[PET-OMat-S (machine-learned potential)] Nb4Ir (space group I4/m): enthalpy of formation = -0.24 eV atom⁻¹
[r²SCAN-L] Cu2GeSe2Te (space group Imm2) (remark: doubtful: it includes the strain energy of another functional's geometry): enthalpy of formation = -0.21 eV atom⁻¹
[DFT-LDA] Mg2Cu3Ge (space group R-3m): enthalpy of formation = -0.21 eV atom⁻¹
[DFT (PBEsol)] NbPtCu2 (space group P4/mmm): enthalpy of formation = 0.00 eV atom⁻¹
[r2SCAN meta-GGA] In2B5Sb7 (space group R3m): enthalpy of formation = 0.31 eV atom⁻¹
[optB88-vdW] Ti2Cu3Ag (space group P-6m2): enthalpy of formation = -0.04 eV atom⁻¹
[r²SCAN+rVV10] Cd2Pb2AsP2Sb (space group C2): enthalpy of formation = 0.04 eV atom⁻¹
[rMS-RPBEl] Ca2LaY (space group P4mm): enthalpy of formation = 0.05 eV atom⁻¹
[DFT (PBEsol)] Ga4Al2As3P3 (space group P3m1): enthalpy of formation = -0.38 eV atom⁻¹
[DFT (PBEsol)] TaSi (space group P2_13): enthalpy of formation = -0.52 eV atom⁻¹
[MACE-MPA-0 (machine-learned potential)] LaCuGe2Si (space group I4mm): enthalpy of formation = -0.45 eV atom⁻¹
[SG4] Cu2TiAs2 (space group P-3m1): enthalpy of formation = -0.35 eV atom⁻¹
[HSE06 hybrid DFT] CaMgRh2Ge2 (space group P-3m1): enthalpy of formation = -0.79 eV atom⁻¹
[DFT-LDA] Hf2TaS3Te3 (space group P3m1) (remark: doubtful: it includes the strain energy of another functional's geometry): enthalpy of formation = -1.00 eV atom⁻¹
[LAK] lithium zinc phosphide (LiZnP) (space group P6_3mc) (remark: doubtful: it includes the strain energy of another functional's geometry): enthalpy of formation = -0.58 eV atom⁻¹
[HSE06 hybrid DFT] MoSnPtS6 (space group Cm) (remark: doubtful: it includes the strain energy of another functional's geometry): enthalpy of formation = -0.38 eV atom⁻¹
[r²SCAN+rVV10] VWSe2Te2 (space group P3m1): enthalpy of formation = -0.47 eV atom⁻¹
[DFT (PBEsol)] Ga4Al2Sb3P3 (space group P3m1): enthalpy of formation = -0.17 eV atom⁻¹
[DFT (PBEsol)] La2PSb (space group P4/mmm): enthalpy of formation = -1.32 eV atom⁻¹
[r²SCAN+D3(BJ)-ATM] Sr2HfZrO6 (space group Cm): enthalpy of formation = -3.54 eV atom⁻¹
[r2SCAN meta-GGA] In6P5As (space group Pmm2): enthalpy of formation = -0.38 eV atom⁻¹
[DFT (PBEsol)] CsNaSn2Cl6 (space group R3): enthalpy of formation = -1.42 eV atom⁻¹
[LAK] Au2PdZn (space group P4/mmm) (remark: doubtful: it includes the strain energy of another functional's geometry): enthalpy of formation = -0.16 eV atom⁻¹
[MACE-MPA-0 (machine-learned potential)] Ti2W3C5 (space group Amm2): enthalpy of formation = -0.22 eV atom⁻¹
[r2SCAN meta-GGA] MgIr4Zn2Ga (space group P4/mmm): enthalpy of formation = -0.34 eV atom⁻¹
[DFT (PBEsol)] Bi4As2Se3O (space group Cm): enthalpy of formation = -0.32 eV atom⁻¹
[r2SCAN meta-GGA] Cd4SSeTe2 (space group P3m1): enthalpy of formation = -0.65 eV atom⁻¹
[DFT-LDA] MgPbPAs (space group I2_12_12_1): enthalpy of formation = -0.14 eV atom⁻¹
[MACE-MPA-0 (machine-learned potential)] VTiSi (space group I4/mmm): enthalpy of formation = -0.42 eV atom⁻¹
[r²SCAN+rVV10] PdInSn (space group Ima2): enthalpy of formation = -0.41 eV atom⁻¹
[rSCAN] CoPtH6 (space group R-3) (remark: doubtful: it includes the strain energy of another functional's geometry): enthalpy of formation = 0.12 eV atom⁻¹
[DFT-LDA] Ag3Tl3Te5Se (space group Cm) (remark: doubtful: it includes the strain energy of another functional's geometry): enthalpy of formation = -0.06 eV atom⁻¹